Calculated properties

slab model of the orthorhombic Pca21 HfO₂ (101) surface (free-standing, 8 cation layers), polar axis c, at -1.5% biaxial strain, bare by LDA on r2SCAN+rVV10 geometries (remark: not checked against measurements; it may have no barrier to the lower form; only metastable) => vacuum level at the polarization's positive face minus that at its negative face -2.61 eV
slab model of the orthorhombic Pca21 ZrO₂ (001) surface (free-standing, 6 cation layers), polar axis c, with 2 NH3 taken up on each face per 27 Å² cell, faces named by its polarization as cut by r2SCAN on r2SCAN+rVV10 geometries (remark: not checked against measurements; the film left that phase as it relaxed, and what it became depends on the search; sensitive to the arrangement of H) => vacuum level at the polarization's positive face minus that at its negative face 0.00 eV
a free-standing (001) film of 6 cation layers cut from polar orthorhombic (Pca21) Hf0.5Zr0.5O2, polar axis c, Hf and Zr in alternate planes, with 1 × (3 O replaced by 2 N) on each face per 26 Å² cell, faces named by its polarization as cut by r2SCAN+rVV10 (remark: not checked against measurements; the film left that phase as it relaxed, and what it became depends on the search) => vacuum level at the polarization's positive face minus that at its negative face 1.45 eV